Simulation summary

According to r2SCAN, a (11-20)-oriented MgHgZn2O4 surface (#156) (6.7 Å slab) has an electron affinity of 4.67 eV.